With r2SCAN+rVV10, we obtain for Ti₆CoRu₇Al₂ (space group C2, no. 5) a computed band gap of 0.00 eV.